Simulation summary

crystal; functional; remark; valence band offset ΔEv (positive if lower in the substrate) [eV]; conduction band offset ΔEc (positive if lower in the substrate) [eV]
P63/mmc WSe2(0001) with a R-3m YOF(0001) overlayer; r2SCAN+rVV10 with HSE06 band edges; -; -2.43; 2.82
Pm-3m LaAlO3(100) with a Pnma NaMgF3(101) overlayer; r2SCAN+rVV10 with HSE06 band edges; -; -3.52; 1.22
Fm-3m LiH(100) on F-43m CdTe(100); r2SCAN+rVV10 with HSE06 band edges; -; -1.08; 1.59
I-42d CuInS2(110) with a Pnma SrSnO3(001) overlayer; r2SCAN+rVV10 with HSE06 band edges; -; -2.38; 0.00199
P42/nmc ZrO2(001) on C2/c SrSiO3(11-1); r2SCAN+rVV10 with HSE06 band edges; -; 0.130; -0.635
P2/c InTaO4(010) with a P42/mnm MgSb2O6(101) overlayer; r2SCAN+rVV10 with HSE06 band edges; -; -1.07; -3.16
4H SiC(10-10) with a P42/mnm ZnF2(110) overlayer; r2SCAN+rVV10 with HSE06 band edges; -; -3.52; -0.510
Ibam SiSe2(110) on F-43m ZnS(110); r2SCAN+rVV10 with HSE06 band edges; -; 0.0232; -0.724
R-3m Tl2O(0001) with a P-3m1 MgBr2(0001) overlayer; r2SCAN+rVV10 with HSE06 band edges; -; -2.95; 1.54
Fm-3m LiI(110) on Imma Zn2SnO4(010) [spinel (110)], fit 2; r2SCAN+rVV10 with HSE06 band edges; -; 1.17; 3.32
I4mm BaSrTi2O6(110) [perovskite (100)] with an I41/amd TiO2(112) overlayer; r2SCAN+rVV10 with HSE06 band edges; -; -0.292; -0.00490
C2/c Y2SiO5(20-1) with a Fm-3m CaF2(110) overlayer; r2SCAN+rVV10 with HSE06 band edges; -; -2.88; 0.0516
C2/m AlNbO4(20-1) with a Fm-3m CaF2(110) overlayer; r2SCAN+rVV10 with HSE06 band edges; -; -3.31; 1.07
I41/amd ScVO4(101) with a P42/mnm TiO2(110) overlayer, fit 3; r2SCAN+rVV10 with HSE06 band edges; -; 0.178; -0.587
P-3m1 SrMg2As2(0001) with a R-3m CdCl2(0001) overlayer; r2SCAN+rVV10 with HSE06 band edges; -; -4.67; -1.67
Fm-3m Rb2TeCl6(100) with a Fm-3m Rb2SnCl6(100) overlayer, fit 3; r2SCAN+rVV10 with HSE06 band edges; -; -1.23; -0.526
Pm-3m CsPbF3(100) with a Fm-3m BaTe(100) overlayer; r2SCAN+rVV10 with HSE06 band edges; -; 1.54; 0.823
I41/a SrZnF4(001) with a Pm-3m SrTiO3(100) overlayer; r2SCAN+rVV10 with HSE06 band edges; -; 2.59; -1.73
C2/c ZrMo2O8(001) with a Fm-3m CaS(100) overlayer; r2SCAN+rVV10 with HSE06 band edges; -; 2.94; 2.01
Pm-3m TlCl(100) with a Fm-3m KF(100) overlayer; r2SCAN+rVV10 with HSE06 band edges; -; -2.91; 3.22
P-4m2 Si3Ge(112) [diamond structure (110)] with a F-43m ZnS(110) overlayer; r2SCAN+rVV10 with HSE06 band edges; -; -1.89; 0.692
P-3m1 Pr2O3(01-11) with a Fd-3m Ge(111) overlayer, fit 2; r2SCAN+rVV10 with HSE06 band edges; 4f levels left out; 3.47; -1.06
P4/nmm NaMgAs(001) with an Ia-3 In2O3(100) overlayer; r2SCAN+rVV10 with HSE06 band edges; -; -2.68; -1.83
C2/c Ta2O5(100) on I-42d CuInSe2(101); r2SCAN+rVV10 with HSE06 band edges; -; -3.51; 0.438